DFT results

According to HSE06 ΔSCF on r2SCAN+rVV10 geometries, a B atom (in BCl2; bonded to 2 Cl, and to 2 O of the surface) of reacted BCl3 (split into BCl2 (on Al and O) and Cl (on Al)) on clean amorphous Al2O3 (θ = 0.90 nm⁻²) (remark: its lab check passed, but had no case like this; one small patch, and a learned potential made the glass; other products may be lower) has an EB(B 1s) (adsorbate-free surface E_vac = 0, calibrated to one experimental line) of 199.21 eV.
At the r2SCAN + harmonic transition-state theory level, migration of the B interstitial in Ta2AlC (P6_3/mmc) (ground state B_C with the C atom pushed out, fast direction lying in (001), p(B2H6) = p(H2) = 1 bar, infinite dilution, compound formation suppressed) (remark: not checked against measurements; the lowest interstitial has a host atom off its site, which may take a high barrier to reach; in the undisturbed crystal it would dissolve less, bind to vacancies more strongly and perhaps move faster; reaching this path from the most stable site may cost more) shows a log₁₀ of the permeability Φ (atoms m⁻¹ s⁻¹) at 100 °C of -3.0.
At the rev-vdW-DF2 level, MoO2Br2* dissociation to MoOBr2* + O* on the (110) face of Si-terminated Mo3Si carrying 3.7 N(CH3)2 per nm² (slab cell with a surface area of 1.35 nm²) (remark: the layer rearranges into a higher form than its reference, and a lower one may exist; the search may have missed a lower arrangement of the layer) shows a length of the breaking Mo-O bond in the transition state of 2.64 Å, a modulus of the imaginary harmonic frequency of the transition structure on a rigid slab of 188 cm⁻¹, a Bader charge on the adsorbate in the transition state (net) of -2.82 e and a ZPVE correction to the forward barrier height of -0.02 eV.
At the LAK on r2SCAN geometries level, an O atom (bonded to 3 Ga; 2.86 Å from the defect) at an O vacancy with one H 2.3 Å away (charge -1; as H on metal; the missing O was bonded to 3 Ga; the metals nearest to the vacant site are Ga at 1.0 Å, Ga at 1.7 Å, Ga at 3.0 Å, Ga at 3.5 Å and Ga at 3.6 Å) in amorphous Ga2O3 (remark: such values missed their lab check; a learned potential made the glass; metals trap two of the electrons; includes a lasting rearrangement of the glass) shows a ¹⁷O quadrupole coupling C_Q (eQV_zz/h) of 5.00 MHz.
According to ωB97X-D3(BJ), the protonolysis reaction NbF5(g) + CH3CH2OH(g) → Nb(CH3CH2O)F4(g) + HF(g) has a ΔS‡(298 K, 1 bar) relative to separated reactants on the singlet surface of -166.6 J/(mol K) and a ΔZPE‡ (singlet, relative to separated reactants) of -2.9 kJ mol⁻¹.
At the rev-vdW-DF2 level, the band of the skeletal bend at Mo bonded to five F and three Rh (mixed with the skeletal bend at Rh bonded to F and 9 Rh; skeletal bend at Rh bonded to F, Mo and 9 Rh; the lower in wavenumber of 2 such; one mode per cell) at the reacting site after the step MoF6 → MoF5* + F* on clean (111) surface of rhodium (1.0 nm² per periodic cell) (remark: such values missed their lab check in r2SCAN+rVV10; the product may have lower forms) shows a harmonic wavenumber of 275 cm⁻¹.
At the r2SCAN+rVV10 level, wurtzite Al0.75Sc0.25N with Si on 6.25% of the cation sites and compensating vacancies on 2.08% of the cation sites ((0001) film at 0% biaxial strain, one quasi-random Al32Sc12Si3N48 cell, uniform polarization reversal through the layered hexagonal structure) shows a mean anion displacement relative to the cations of 1.079 Å and a path-averaged effective charge of an anion of -3.01 e.
According to RPBE on r2SCAN geometries, Pd_Nb in a-NbN (arithmetic mean over sites) (remark: not checked against measurements; a learned potential made the glass; only 1 site gave a value; sites were chosen for an easy hop of the host's atom) has an excess activation energy of vacancy-mediated hopping over Nb's own (hop barrier difference less vacancy binding) of 0.22 eV.
At the DFT-r2SCAN level, a regular As-As bond with added NH near the interface of Al2O3 on As-terminated GaAs(001) (1.0 Å inside the GaAs from interface 1, where its top As-terminated (001) surface meets Al2O3) (remark: one site in one model; a lower structure may be missing; the passivant doesn't stay bonded at the defect; the defect moves or rebonds away from this site; not checked against measurements) shows a free-radical NH binding energy (positive for binding), total charge 0 unchanged of 3.61 eV.
According to rev-vdW-DF2, the band of the Si-O stretch of OH bonded to Si (mixed with the motion of the slab's own bonds; 2 modes per cell) at the reacting site after the step O-HfCl3* + tBuOH → O-HfCl2(OtBu)* + HCl (earlier: HfCl4 binds at O-H and loses Cl as HCl) on α-cristobalite SiO2(101) surface with 4.9 single silanol groups per nm² (1.6 nm² per periodic cell) (remark: the product may have lower forms) has an average length of the bonds undergoing the stretching vibration of 1.626 Å.
According to r2SCAN+rVV10, polar o-Hf0.5Zr0.5O2 co-doped with cation-site Al (3.12%) and anion-site H (1.56%) (cell and ions relaxed to zero stress, single Zr16Hf15AlO63H SQS cell) has a theoretical density of 8.068 g/cc and an ω_eff of the polar phonons of 313 cm⁻¹.
At the PBEsol (partly with r2SCAN force constants) + T-matrix and Boltzmann transport level, the point defect Mn_Hf in monoclinic HfO2 (charge state -2, 5 unpaired electrons, free-carrier scattering neglected, directionally averaged) (remark: the same calculation in r2SCAN missed its lab check on dopants that give free carriers; the defect's scattering is probably a little low; leaves out scattering by the defect's spin or reorientation; the host's anharmonic force constants fit less well than usual) shows a lattice heat conductivity for 1 × 10¹⁷ defects per cubic centimetre at room temperature of 13.1 W/m·K, a κ_lat(300 K) at a defect concentration of 1×10¹⁸ cm⁻³ of 13.1 W/m·K, a lattice heat conductivity for 1 × 10¹⁹ defects per cubic centimeter at room temperature of 12.9 W/m·K, a κL at room temperature with 1 × 10²⁰ defects/cm³ of 11.3 W/m·K and a lattice thermal conductivity at room temperature for a defect concentration of 1 × 10²¹ cm⁻³ of 6.33 W/m·K.
At the DD-PBE0 on r2SCAN+rVV10 geometries level, Ruddlesden-Popper Sr4Ti3O10 with 2 La for Sr and 2 Na for Sr in 2 formula units (lowest arrangement found, stress-free, space group Pc) (remark: not checked against measurements; the Ruddlesden-Popper cell can't hold tilts that may lower it; its symmetry isn't settled) shows a calculated band-gap energy of 3.83 eV.
At the DFT-r2SCAN level, F_O-doped Zn2SnO4 (P4122) at 6.25% site fraction, 3.1×10²¹ F/cm³ (ordered neutral dopants, site coordinated by 3 Zn + 1 Sn, undoped-host r2SCAN lattice, point symmetry 1, no SOC) (remark: not checked against measurements; another form is close in energy, and other methods may prefer it) shows a free-electron-to-donor ratio n/ND of 1.
According to harmonic transition-state theory on r2SCAN+rVV10//rev-vdW-DF2, MoO2Br2* dissociation to MoO2Br* + Br* on CO/Mo(321) with 7.2 CO species/nm² (slab cell with a surface area of 1.11 nm²) (remark: the same calculation in rev-vdW-DF2 missed its lab check on clean surfaces' barriers; the saddle has no imaginary mode on a rigid slab; the layer rearranges into a higher form than its reference, and a lower one may exist; may be too fast, as any rise to the separated fragments isn't counted) has a log10 γ (reaction probability per gas-phase collision with the surface, no blocking by the layer, 300 °C) of 0.0.
At the BEEF-vdW on rescaled rev-vdW-DF2 geometries level, one Ir atom filling a single Al vacancy in the top atomic layer of the Al-terminated (100) facet of NiAl (remark: the same calculation in rev-vdW-DF2 missed its lab check on pure metals; the clean slab may be magnetic) shows a ΔE_sub (Ir from Ir(s), Al to Al(s)) of -0.04 eV.